DFT results

Cu$_{2}$ZnSnSe$_{4}$ (I-42m), W$_\text{Sn}$ center, substituted fraction x = 1/4
functional: DFT (r2SCAN)
lattice parameter along the a axis: 5.679 angstrom
cell length c: 11.33 angstrom
average distance from the impurity site to the 4 nearest atoms: 2.441 angstrom
volume change per atom: -1.205 %

Ir$_{4}$Rh (I4/m), (110) facet, d$_{slab}$ = 4.3 Å
functional: v2-sregTM
density of states within about 0.2 eV of the Fermi energy: 1.834 states/eV per atom